Computed values

At the HSE06+D3(BJ) level, WV₂S₂Se₄ in P3m1 shows a theoretical energy gap of 0.72 eV.